Calculated properties

At the HSE06 ΔSCF on r2SCAN+rVV10 geometries level, a surface Si atom (bonded to 3 Si, and to Al of the adsorbate; 1.1 Å below the adsorbate-free surface's top heavy atom; one of 2 alike) beside reacted AlMe2Cl (split into CH3AlCl (on Si) and CH3 (on Si)) on bare Si(111) reconstructed 2×2 with adatoms and rest atoms (surface coverage 0.65 nm⁻²) (remark: its lab check passed, but had no case like this; the real surface's full reconstruction is left out; other products may be lower) shows a Si 2p3/2 core-level binding energy (CLBE, from the surface's pre-adsorption vacuum level, aligned to one measured peak) of 103.83 eV and a Si 2p3/2 BE shift from the substrate signal of -0.27 eV. According to harmonic transition-state theory on optB88-vdW//rev-vdW-DF2, SiH2I2* dissociation into SiH2I* and I* on Si-terminated TaSi2(10-12) with 9.2 preadsorbed Cl atoms per nm² (cell cross-section 1.53 nm^2) (remark: the same calculation in rev-vdW-DF2 missed its lab check on clean surfaces' barriers; the surface itself rearranges; the layer rearranges into a lower form than its reference; it may split as it lands; the layer has a lower arrangement that the search missed; the barrier may be too high, as the path starts above the reactants' lowest state; counts from the reactant's rearranged layer; the top may be too high, as its layer is in a higher form than the reactant's; may include a further rebuilding of the surface; the layer is metastable; DFT didn't follow the whole path) has a log10 of the rate constant of the forward reaction in s⁻¹ at 200 °C of -14.8, a log10 of the rate constant of the forward reaction in s⁻¹ at 300 °C of -10.2 and a log10 of the rate constant of the forward reaction in s⁻¹ at 400 °C of -7.0. At the hybrid DFT (HSE06) level, extra O atom at an interstitial site near the amorphous HfO2/amorphous Al2O3 interface (5.5 Å from interface 1 in a-Al2O3, coordinated by 1 Al and 1 O in the +1 charge state and by 3 Al in the -2 charge state) (remark: one site in one model) shows a total spin magnetic moment (q = +1) of 1 Bohr magnetons, a minimum bond length at the O atom (O–O bond), charge state +1 of 1.320 Å, an IAO partial charge on O (charge state +1) of -0.18 e and a maximum on-site spin moment from Hirshfeld partitioning, on O, charge state +1 of 0.48 Bohr magnetons. At the DD-RSH-CAM level, K on the Ba site (K(Ba)) in tetragonal perovskite BaTiO3 (remark: the perfect host is probably unstable at 0 K; a further charge may be stable; this method missed its lab check) shows a highest stable charge q of 1 e and a lower end of the stable charge-state range of -1 e. According to DFT (r2SCAN), a defect pair of Nb on the Hf site and N on the O site (Nb(Hf)–N(O)) in m-HfO2 (ground-state structure at each charge state q) (remark: not checked against measurements) has a relaxation volume in charge state 0 of -1.7 Å^3, a rate of change of formation energy with (001) in-plane biaxial tensile strain at charge 0 of 54 meV/% and a ∂E_form/∂ε for [100] uniaxial loading with free lateral relaxation, tensile strain positive, charge 0 of 13 meV/%. According to r2SCAN+rVV10, the reaction Hf-O + HCl → Hf-Cl + H-O of one molecule with one Hf-O bond in Hf2Si2O5N2 with an amorphous structure (at one 2.02 Å bond picked for a low transition state, with the attacked Hf bonded to 3 O and 2 N, and the leaving O to 1 Si and 1 Hf at an angle of 104° to the bond, with the molecule beside it, before it reacts) (remark: a learned potential made the glass) has a d(Hf–O) between the attacked and leaving atoms of 2.03 Å, a distance of the molecule's chlorine atom from the attacked hafnium atom of 3.15 Å, a Cl–H distance (Cl from the molecule, H the transferred atom) of 1.30 Å and an O(leaving)–H(transferred) distance of 2.66 Å. At the LAK on r2SCAN geometries level, a Zn atom (neighbours O at 1.93, 1.94, 2.01 and 2.05 Å; nearest metal Zn at 2.85 Å; 2.39 Å from the defect) at interstitial H (charge +1; as a hydroxyl; nearest metals Zn at 2.4 Å, Zn at 2.4 Å, Zn at 2.5 Å, Zn at 2.6 Å and In at 2.8 Å) in amorphous In-Zn oxide (In:Zn = 1:2) (remark: such values missed their lab check; a learned potential made the glass; the sign means little, as η is near 1) shows a QCC C_Q for Zn-67 of -23.1 MHz and a ηQ of 0.95. According to optB88-vdW//rev-vdW-DF2, Al(CH3)2* on Al/Ni-terminated NiAl(110) bearing 2.4 pre-adsorbed 1-dimethylamino-2-propoxide (dmap) ligands per nm² (1.64 nm² cell, dmap: 1-dimethylamino-2-propoxide) (remark: the same calculation in rev-vdW-DF2 missed its lab check on clean surfaces; the layer rearranges into a higher form than its reference, and a lower one may exist; the layer has a lower arrangement that the search missed; the clean surface's cell may differ in width) has a shift in adsorption energy vs. the clean surface (positive if weaker) of 0.08 eV. According to rev-vdW-DF2, Mg_Si in NiSi(010) (Ni/Si-terminated, site depth 1.6 Å) (indices refer to a cell with b < a < c) has a h_Mg above the clean-surface top atomic plane of -1.60 Å, an off-center displacement of Mg of 0.21 Å, a d_min(Mg–Ni) of 2.45 Å, a d_min(Mg–Si) of 2.68 Å, a net charge on magnesium (Bader partitioning) of 1.49 e and a maximum atomic displacement d_max in the host of 0.35 Å. According to DD-PBE0 on HSE06 geometries, a defect pair of a Li interstitial defect and Mn on the Ga site (Li(i)–Mn(Ga)) in wurtzite GaN (space group P63mc) (charge 0, spin 5/2, about Cs symmetry, nucleus: Mn with 4 N at 1.99 to 2.15 Å and 1 Li at 2.31 Å, part of the defect and with the most spin) (remark: transition-metal guests' couplings missed their lab check; the orbital term is left out, and may be large) has a ⁵⁵Mn isotropic hyperfine coupling constant of -84.8 MHz and a ⁵⁵Mn dipolar HFC constant (A∥ − A_iso)/2 of -0.47 MHz. At the RPBE//rev-vdW-DF2 level, CH2CC* on Al-terminated D0₂₃ (tI16) ZrAl3(110) (remark: the same calculation in rev-vdW-DF2 missed its lab check) shows a ΔE_form (ref. CH4(g) and H2(g)) of 4.77 eV. According to ωB97M-V/C-PCM//B3LYP-D4, Ge–O bond cleavage in Ge(OH)3-OGe(OH)3 (a cluster model of GeO2) by OH⁻ in aqueous solution (explicit solvation by 4 further H2O, 1 mol dm⁻³ etchant, by an associative mechanism) (remark: this method missed its lab check) has a Gibbs free energy of the reactant complex relative to the separated reactants at 25 °C of -32.3 kJ mol⁻¹, a ΔG‡(TS1) vs. separated reactants (Ge–O formation + H transfer, 25 °C) of -20.7 kJ mol⁻¹, a relative Gibbs energy of the intermediate adduct (25 °C, separated reactants taken as zero) of -45.1 kJ mol⁻¹, a G_rel(TS2) at 25 °C (Ge–O bond rupture, isolated reactants = 0) of -11.6 kJ mol⁻¹ and a ΔG of the product complex vs. separated reactants (25 °C) of -31.2 kJ mol⁻¹.